Simulation summary

According to DFT-HSE06, tetragonal Ni4 Rh1 [I4/m, tetragonal] has a density of states within about 0.2 eV of the Fermi level of 0.372 states/eV per atom, a spin polarisation near the Fermi level of -36.56 % and a largest spin moment on one atom of 0.962 μB. At the DFT-r2SCAN level, the tetragonal In5 Rh2 Zn1 (001) surface [P4_2/m, tetragonal] (7.1 Å film) shows a density of states within about 0.2 eV of the Fermi level of 0.478 states/eV per atom. At the DFT-r2SCAN level, the (001) surface of Mg2Pd2Ga3 [C2/m] (18.6 Å film) shows a density of states within about 0.2 eV of the Fermi level of 0.320 states/eV per atom. At the vdW-DF-cx level, the rock-salt InAs (110) surface (12.0 Å film) shows a density of states within about 0.2 eV of the Fermi level of 0.587 states/eV per atom. At the DFT-PBEsol level, the hexagonal Bi1 C2 In1 Nb4 (11-20) surface [P-6m2, hexagonal] (4.9 Å film) shows a density of states within about 0.2 eV of the Fermi level of 0.653 states/eV per atom. At the optB88-vdW level, the (110) surface of TiNb2Mo [Fm-3m] (11.3 Å film) (remark: doubtful) shows a density of states within about 0.2 eV of the Fermi level of 1.461 states/eV per atom. At the DFT-HSE06 level, Ca3Ga2Ge4 [C2/m] shows a density of states within about 0.2 eV of the Fermi level of 0.072 states/eV per atom. According to HISS, a film with its surfaces parallel to the (110) planes of Ag6 Au1 Zn2 (about 11 Å thick (on the ordered crystal's own axes)) has a density of states within about 0.2 eV of the Fermi level of 0.187 states/eV per atom. At the DFT (LDA) level, a film with its surfaces parallel to the (110) planes of Cu1 Pd8 (about 12 Å thick ({100} on the underlying cubic axes), with Au for the outermost Pd) shows a density of states within about 0.2 eV of the Fermi level of 1.120 states/eV per atom. At the DFT-r2SCAN level, the orthorhombic Ag1 Cu1 La2 (010) surface [Pmn2_1, orthorhombic] (22.4 Å film) shows a density of states within about 0.2 eV of the Fermi level of 0.801 states/eV per atom. According to BEEF-vdW, the (100) surface of BaRu2Ge2 [Fddd] (11.0 Å film) has a density of states within about 0.2 eV of the Fermi level of 0.644 states/eV per atom. According to HSE06+D3(BJ), an isolated sheet of monoclinic Nb1 S10 Sn2 Ti2 [C2/m, monoclinic] (2 layers) (remark: doubtful: the cells may differ in a second way, such as a distortion that only some of them made, so their differences needn't come from the stated change) has a density of states within about 0.2 eV of the Fermi level of 0.109 states/eV per atom. According to DFT-HSE06, the (110) surface of RuPdP [F-43m] (7.8 Å film) has a density of states within about 0.2 eV of the Fermi level of 0.302 states/eV per atom. At the SOGGA level, the rhombohedral Au3 In1 Sc4 (11-20) surface [R-3m, rhombohedral] (9.6 Å film) shows a density of states within about 0.2 eV of the Fermi level of 0.748 states/eV per atom. At the DFT (LDA) level, rhombohedral Au2 Cu1 Sr1 [R-3m, rhombohedral] shows a density of states within about 0.2 eV of the Fermi level of 0.276 states/eV per atom and a mean Fermi velocity of 7.864 10⁵ m/s. At the HISS level, the tetragonal Ca1 Pt3 Sc2 (101) surface [P4/mmm, tetragonal] (12.4 Å film) (remark: doubtful) shows a density of states within about 0.2 eV of the Fermi level of 0.485 states/eV per atom. According to HISS, the (001) surface of CoCu2Al4 [C2/m] (8.0 Å film) has a density of states within about 0.2 eV of the Fermi level of 0.286 states/eV per atom. According to DFT-r2SCAN, the (111) surface of L12 Mn3Sb [Pm-3m] (4.3 Å film) has a density of states within about 0.2 eV of the Fermi level of 1.004 states/eV per atom, a spin polarisation near the Fermi level of -39.90 % and a largest spin moment on one atom of 3.757 μB. According to DFT-PBEsol, the (10-11) surface of Rh4Co [R-3m] (6.9 Å film) has a density of states within about 0.2 eV of the Fermi level of 1.614 states/eV per atom, a spin polarisation near the Fermi level of -0.79 % and a largest spin moment on one atom of 1.800 μB. At the DFT-PBEsol level, BaMg5Au2 [Immm] shows a density of states within about 0.2 eV of the Fermi level of 0.577 states/eV per atom. According to DFT-PBEsol, an isolated sheet of rhombohedral Sn2 Te3 [R-3m, rhombohedral] (2 layers) (remark: doubtful) has a density of states within about 0.2 eV of the Fermi level of 0.532 states/eV per atom. According to r2SCAN+SOC, the orthorhombic Ba1 In2 Ir1 (001) surface [Cmcm, orthorhombic] (4.0 Å film) has a density of states within about 0.2 eV of the Fermi level of 0.879 states/eV per atom. According to HSE12s, the orthorhombic Mo6 Nb1 Ta5 (001) surface [Immm, orthorhombic] (20.3 Å film) has a density of states within about 0.2 eV of the Fermi level of 0.627 states/eV per atom. At the optB86b-vdW level, tetragonal Cr2 Rh3 Zn1 [P4/mmm, tetragonal] shows a density of states within about 0.2 eV of the Fermi level of 1.080 states/eV per atom, a spin polarisation near the Fermi level of 80.24 % and a largest spin moment on one atom of 2.281 μB. According to DFT-r2SCAN, the tetragonal Fe1 Zn2 (110) surface [I4/mmm, tetragonal] (7.3 Å film) has a density of states within about 0.2 eV of the Fermi level of 0.503 states/eV per atom and a largest spin moment on one atom of 2.913 μB. At the DFT-r2SCAN level, the tetragonal P1 Ru1 Sr1 Zn1 (101) surface [P4/nmm, tetragonal] (11.1 Å film) shows a density of states within about 0.2 eV of the Fermi level of 0.431 states/eV per atom. At the DFT-r2SCAN level, the rhombohedral Al1 Ca4 Ga2 (0001) surface [R-3m, rhombohedral] (16.7 Å film) shows a density of states within about 0.2 eV of the Fermi level of 0.474 states/eV per atom. At the r2SCAN+D3(BJ)-ATM level, the tetragonal Ge1 Rh2 Zn1 (110) surface [P4/mmm, tetragonal] (6.4 Å film) shows a density of states within about 0.2 eV of the Fermi level of 0.461 states/eV per atom. At the TM level, monoclinic Co2 La2 Mg1 [C2/m, monoclinic] shows a density of states within about 0.2 eV of the Fermi level of 0.710 states/eV per atom. According to DFT-r2SCAN, the monoclinic C1 Ge4 (110) surface [C2/m, monoclinic] (7.2 Å film) has a density of states within about 0.2 eV of the Fermi level of 0.199 states/eV per atom. At the DFT-PBEsol level, the tetragonal Sc3 Y2 (110) surface [I4/mmm, tetragonal] (7.1 Å film) shows a density of states within about 0.2 eV of the Fermi level of 2.595 states/eV per atom. According to DFT-r2SCAN, the cubic Al1 Mg1 Pd1 Pt1 (110) surface [F-43m, cubic] (17.4 Å film) has a density of states within about 0.2 eV of the Fermi level of 0.378 states/eV per atom.